rev-vdW-DF2//r2SCAN+rVV10 predicts that the etch reaction MnCl2(s) + 2 PEt3(g) → MnCl2(PEt3)2(g) of periodic bulk crystal of MnCl2 (R-3m) (remark: only r2SCAN+rVV10 has a lab check's verdict) has an overall reaction energy, normalised to the number of atoms removed of -0.38 eV. RPBE//r2SCAN+rVV10 predicts that the etch step (*N)2(*NH)Si(NH2) + HI(g) → (*N)2(*NH)SiI + NH3(g) (HI replacing NH2) on NH2/NH-terminated β-Si3N4(0001) (6.0 and 6.0 nm⁻², respectively) (simulation cell with a 1.50 nm² cross-section parallel to the surface) (remark: r2SCAN+rVV10 missed its lab check on barriers; a higher saddle may lie on the way; the saddle covers only a later part of the step; the saddle may be that of another motion) has an activation energy from the adsorbed state of 1.84 eV. r2SCAN ΔSCF on r2SCAN+rVV10 geometries predicts that a C atom (in C3H8N; bonded to 2 H, N and C; one of 2 alike) of reacted Hf(NEtMe)4 (split into C6H16HfN2 (on O and Si) and 2 × C3H8N (on Si)) on dried amorphous SiO2, with strained, exposed Si and 1.4 free OH per nm² (coverage 0.69 per nm²) (remark: not checked against measurements; one small patch, and a learned potential made the glass; the surface is metastable, as it has a lower form; other products may be lower) has a C 1s core-level shift with respect to C bound to 2 H, N and C in gaseous TEMAH of 0.29 eV. RPBE predicts that Sc at the Σ9 (221)[1-10] symmetric tilt grain boundary in bcc Mo (one solute atom per 0.89 nm²) (remark: only its sign in r2SCAN was checked against measurements) has a change in Griffith work of interfacial separation per solute atom (Rice-Wang, negative if embrittling), solute at the energetically preferred site on either fracture surface of -0.27 eV. r2SCAN predicts that an O atom (bonded to 3 In and 1 Zn; 2.42 Å from the defect) at an O vacancy with one H 4.4 Å away (charge -1; as H on metal; the missing O was bonded to 2 In and 2 Zn; the metals nearest to the vacant site are In at 1.8 Å, In at 2.0 Å, Zn at 2.2 Å, Zn at 3.2 Å and In at 3.5 Å) in amorphous In-Zn oxide (In:Zn = 2:1) (remark: such values missed their lab check; a learned potential made the glass; the structure isn't a minimum in HSE06; it may ionize in a larger cell; metals trap two of the electrons, and in HSE06 such forms are almost never as stable as charge +1) has a ¹⁷O QCC (C_Q) of 3.92 MHz and an asymmetry η_Q of the quadrupole coupling tensor of 0.47. DD-RSH-CAM predicts that Fe at an interstitial site in tetragonal MgZnSe2 (P-4m2) (alloy with ordered site occupancies) (remark: a lower state may be missing; this method missed its lab check on levels) has a zero-phonon energy for hole capture at a centre of charge +1 of 2.61 eV, a reorganization energy for hole capture by the q = +1 defect of 0.96 eV, a free-to-bound emission peak (radiative hole capture, initial q = +1) of 1.65 eV and a 300 K emission peak width (FWHM) for capture of a VBM hole by the +1 charge state of 0.54 eV. HSE06 gives substitutional C on the N site next to the B vacancy in h-BN (P6_3/mmc) (at the measured lattice, charge -1, spin 1/2, about C1 symmetry, nucleus: C with 2 B at 1.56 to 1.69 Å and 1 N at 1.59 Å, part of the defect and with the most spin) (remark: a lower, rearranged state exists) a ¹³C Fermi contact term a of 74.3 MHz, a b(¹³C) (where A∥ = a + 2b) of 57.8 MHz, a net unpaired spin inside the atomic Voronoi polyhedron of 0.617 electrons, a s-orbital spin population in the atom's PAW sphere of 0.022 electrons and a l = 1 component of the spin population in the atom's PAW sphere of 0.313 electrons. HSE06 on r2SCAN+rVV10 geometries predicts that HfO2, tetragonal, S.G. P42/nmc, cation sites 3.12% Al and 3.12% V (zero external stress, random alloy modelled by one Hf30AlVO64 SQS) (remark: not checked against measurements; the tetragonal cell is distorted, and is tetragonal only on average) has a computed E_gap (counting any defect levels) of 3.7 eV. RPBE//rev-vdW-DF2 predicts that the decomposition of adsorbed BHOC(CF3)(CHC(CF3)(O)) to adsorbed hfac and BH on Ir(100) (hfac: hexafluoroacetylacetonate) has an activation energy (E_a) relative to the adsorbed reactant state of 0.65 eV. HSE06 gives substitutional Ge on the Zr site next to substitutional Ge on the Zr site in monoclinic ZrO2 (P2_1/c) (charge -1, spin 1/2, about C1 symmetry, nucleus: O with 3 Zr at 2.13 to 2.24 Å and 1 Ge at 2.41 Å, 2.41 Å from the atom with the most spin) (remark: this charge is never the stable one) a l = 1 component of the spin population in the atom's PAW sphere of 0.061 electrons. transition-state theory on r2SCAN+rVV10 gives the reaction Ga(C2H5)2* → GaH(C2H5)* + C2H4(g) (β-hydride elimination; the group's β H atom goes to the Ga atom that bore the alkyl) at the two atoms of one dimer (Ge-Ga(C2H5)2 and Ge-H) on otherwise H-covered Ge(001)-2×1 (2.56 nm² cell) (remark: not checked against measurements; the products lie above the transition state) a common logarithm of the reaction rate constant over the barrier (s⁻¹) at T = 300 °C of 1.8, a common logarithm of the reaction rate constant over the barrier (s⁻¹) at T = 400 °C of 3.5 and a common logarithm of the reaction rate constant over the barrier (s⁻¹) at T = 500 °C of 4.7. r2SCAN on r2SCAN+rVV10 geometries gives an O atom (bonded to H and O, and to Hf of the surface; donating an H bond to O) of intact adsorbed H2O2 on clean monoclinic HfO2(-111) surface (surface coverage 0.76 nm⁻²) (remark: at best metastable, as a reacted form is lower; less sure, as electrons probably drifted into a level that the hole pulls down) a Bader charge of O with the core hole (hole charge included) of -0.41 e and an increase in the adsorbate's Bader electron population with the core hole (an overestimate of the charge transfer) of 0.31. harmonic transition-state theory on RPBE//rev-vdW-DF2 predicts that the loss of one H atom from adsorbed CH3CH2OH to the Ru(0001) surface, leaving CH3CHOH* and H*, at an oxygen precoverage of 9.8 atoms per nm² (1.02 nm² of surface per periodic cell) (remark: the barrier may be too high, as the path starts above the reactants' lowest state) has a log10 of the forward rate coefficient in s⁻¹ at 200 °C of -0.1, a log10 of the forward rate coefficient in s⁻¹ at 300 °C of 2.2, a log10 of the forward rate coefficient in s⁻¹ at 400 °C of 3.8 and a log10 of the reverse rate coefficient in s⁻¹ per surface site at 300 °C, for unit coverages of the reacting species of 11.7. r2SCAN gives substitutional Mg on the In site next to substitutional Sn on the In site in InP (charge 0, atom: Mg with 4 P at 2.50 to 2.55 Å, part of the defect) a ground-state q_Bader(Mg) of 1.55 e. PBE0-D3(BJ)/SMD//B3LYP-D4 with no outer waters predicts that the aqueous conversion of [Ce(H3SiO4)(OH)(H2O)6]²⁺ (square antiprismatic, singlet, ligand bound by 1 O, protonated at O ×3) to [Ce(H3SiO4)(OH)(H2O)5]²⁺ (capped trigonal prismatic, singlet, ligand bound by 1 O, protonated at O ×3) (balanced by liquid water; ligand, in any protonation state: silicate) (remark: not checked against measurements) has a change in standard Gibbs free energy at 25 °C of -1.1 kJ mol⁻¹. rev-vdW-DF2//r2SCAN+rVV10 gives the ligand transfer F* + SiFCl3 → Cl* + SiF2Cl2, which hands Cl to a top Zn atom (originally bonded to 4 F and 1 O) on fluorinated wurtzite ZnO(10-10) with 11.9 F/nm² (simulation cell with a 1.34 nm² cross-section parallel to the surface) (remark: r2SCAN+rVV10 missed its lab check on barriers; the surface is metastable, as it has a lower form) an activation energy from the adsorbed state of 0.51 eV, a transition-state energy vs. reactants at infinite separation of 0.13 eV, a reverse reaction barrier with the products still adsorbed of 1.47 eV and a largest cumulative energy rise from any state to a later one on the reaction and desorption pathway of 0.51 eV. TASK gives interstitial Ga near the interface of amorphous Al2O3 on amorphous InGa3Zn2O8 (1.3 Å into the amorphous InGa3Zn2O8 from interface 1, bonded to 4 O at charge +3, bonded to 1 Ga + 3 O at charge +1) (remark: one site in one model; shallow levels aren't counted; includes a wider rearrangement of the stack; the defect moves or rebonds away from this site) a lowest-formation-energy charge state with the Fermi level at the valence band edge of amorphous InGa3Zn2O8 of 3 e and an equilibrium charge state at E_F = E_C in a-InGa3Zn2O8 of 1 e. HSE06 on r2SCAN+rVV10 geometries predicts that trigonal HfS2 (P-3m1) (1T phase, [10-10] uniaxial tensile loading, remaining stresses relaxed to zero) (remark: past the first instability in r2SCAN+rVV10; on a coarse k-mesh that may miss the band edges) has a band gap at the r2SCAN+rVV10 ideal strength of 1.41 eV. harmonic transition-state theory on r2SCAN+rVV10//rev-vdW-DF2 gives the elementary step Al(C2H5)3* + * → Al(C2H5)2* + C2H5* on Al-terminated Ni2Al3(10-11) (remark: the same calculation in rev-vdW-DF2 missed its lab check on barriers; no saddle, as the path falls straight to the products; a reactant or product has no intact minimum) a log10 of the reverse rate coefficient in s⁻¹ per surface site at 300 °C, for unit coverages of the reacting species of 5.4. r2SCAN+rVV10 gives Pca2₁ Hf0.5Zr0.5O2 with Al on 6.25% and Ta on 6.25% of the cation sites (Hf14Zr14Al2Ta2O64 SQS supercell, one configuration, matched to the polar phase's (001) plane at -2% biaxial strain, own lowest-energy orientation) an average QTAIM atomic charge of Al of 2.60 e, an average QTAIM atomic charge of Hf of 2.73 e, an average QTAIM atomic charge of Zr of 2.69 e, an average QTAIM atomic charge of Ta of 3.04 e and an average QTAIM atomic charge of O of -1.36 e. HSE06 on r2SCAN geometries gives an O atom (bonded to 1 In and 3 Zn; 2.99 Å from the defect) at an O vacancy with one H 2.9 Å away (charge -1; as H on metal; the missing O was bonded to 2 Ga and 1 Zn; the metals nearest to the vacant site are In at 2.1 Å, In at 2.1 Å, Zn at 2.2 Å, Zn at 3.3 Å and Ga at 3.4 Å) in In-Ga-Zn oxide (amorphous, 2:1:2 metal atomic ratio) (remark: such values missed their lab check; a learned potential made the glass; it may ionize in a larger cell; metals trap two of the electrons, and in HSE06 such forms are almost never as stable as charge +1; includes a lasting rearrangement of the glass) a ¹⁷O QCC (C_Q) of -1.46 MHz. HSE06 predicts that substitutional Ga on the Al site next to substitutional Ge on the Al site in alpha-Al2O3 (charge 0, spin 1/2, about C3 symmetry, nucleus: Ga with 6 O at 1.90 to 2.05 Å, part of the defect, 2.79 Å from the atom with the most spin) (remark: this charge is never the stable one; the isotropic part lacks core polarization) has a gallium-69 hyperfine parameter along the principal axis of weakest coupling of -8.17 MHz, a ⁶⁹Ga principal hyperfine coupling constant (second largest in magnitude) of -9.76 MHz and a ⁶⁹Ga principal hyperfine coupling constant (largest in magnitude) of -9.76 MHz. LAK on r2SCAN geometries gives a Ga atom (bonded to 4 O; 2.72 Å from the defect) at interstitial H (charge +1; as a hydroxyl; nearest metals In at 2.5 Å, Ga at 2.5 Å, Ga at 2.7 Å, Ga at 3.1 Å and Ga at 3.1 Å) in amorphous In-Ga oxide (In:Ga = 1:1) (remark: such values missed their lab check; a learned potential made the glass; includes a lasting rearrangement of the glass) a ⁷¹Ga quadrupole coupling constant (C_Q) of 16.5 MHz. r2SCAN+rVV10 predicts that the band of the C-H stretch of CH2 bonded to C and N (the 3rd highest in wavenumber of 4 such; one mode per cell) at the reacting site after the step Si-H* + Hf(NEt2)4 → Si-Hf(NEt2)3* + HNEt2 on 2×1-reconstructed (100) face of silicon with one hydrogen atom chemisorbed on every dimer atom (cell covering 1.2 square nanometres) (remark: not checked against measurements; the product may have lower forms) has a per-cell infrared absorption intensity for light polarized normal to the surface of 2.5 km/mol.